Calculated properties

Compound	Space group	Method	Electronic density of states near the Fermi level (within about 0.2 eV) [states/eV per atom]	Mean Fermi velocity ⟨vF⟩ [10⁵ m/s]	G_VRH [GPa]	E_Hill [GPa]	C11 [GPa]	C12 [GPa]	experimental value
rocksalt CTi	Fm-3m, #225	PBEsol	0.150	5.640	191.0	463.9	564.7	123.7	shear modulus 186 GPa (single crystal, 298 K), Young's modulus 451 GPa (fcc), C11 524.5 GPa (single crystal, 298 K), C12 113 GPa (NaCl structure)